crystal	space group	system	theory	result	experiment
orthorhombic CsCu2Br3	Cmcm, no. 63	-	r2SCAN+rVV10	formation enthalpy -0.93 eV per atom	-
MgPdCuBi	F-43m	-	r2SCAN	formation enthalpy -0.13 eV per atom	-
triclinic Cs2TlInSb2	P-1, no. 2	-	r2SCAN+rVV10	atomic volume 38.9 Å³ per atom	-
LaZn2Al2	I4/mmm	no spin	r2SCAN	formation enthalpy -0.45 eV per atom	-
monoclinic calcium metavanadate	C2/m, no. 12	-	r2SCAN+U	calculated Eg 2.97 eV	-
rhombohedral Ni2Be3Si	R-3m, no. 166	-	PBEsol	phonon-limited resistivity along the most conductive direction at 300 K 9.99 μΩ·cm; resistivity anisotropy ρ_max/ρ_min 1.77; phonon contribution to the electrical resistivity at 77 K (Ziman formula) 0.99 μΩ·cm; temperature coefficient of the phonon-limited resistivity at 300 K 0.441 % per K; τ_Drude(300 K) 13.7 fs; PBEsol plasma energy 5.53 eV	-
hexagonal MoOsB3	P63mc, no. 186	-	r2SCAN	volumetric mass density 10.75 g cm⁻³; energy relative to competing phases 115 meV per atom; cohesive energy (E_coh) 6.74 eV per atom; DOS(EF) 0.24 per eV per atom	-
(110) tetragonal Zr3GeO8 surface	I-42m, no. 121	-	r2SCAN	surface energy σ 1.59 J/m^2	-
monoclinic Hg3TeI4	Cc, no. 9	-	HSE06	electron complexity factor (HSE06) 0.9; minimum eigenvalue of the electron effective mass tensor at the HSE06 level 0.24 mₑ; HSE06 conduction-band effective mass in the heavy-mass direction 0.42 mₑ; min[E_CB2(k) − E_CB1(k)] for k near the CBM (HSE06) 0.21 eV; assured n-type complexity factor calculated with the HSE06 hybrid functional 0.9; assured electron DOS mass mde calculated with the HSE06 hybrid functional 0.29 mₑ	-
monoclinic silver metasilicate	P21/c, no. 14	-	r2SCAN	volumetric mass density 6.01 g cm⁻³; energy relative to competing phases 34 meV per atom; cohesive energy (E_coh) 4.71 eV per atom	Ag2SiO3 (orthorhombic, P212121): density = 6070 kg/m³
hexagonal vanadium nitride	P63/mmc, no. 194	-	r2SCAN	formation enthalpy -1.24 eV per atom	VN (B1, Fm-3m): formation enthalpy = -217.3 kJ/mol, or -1.126 eV/atom
trigonal Sc8MoB12O3	P-3m1, no. 164	-	r2SCAN	net magnetic moment μ 0.00 μB/atom	-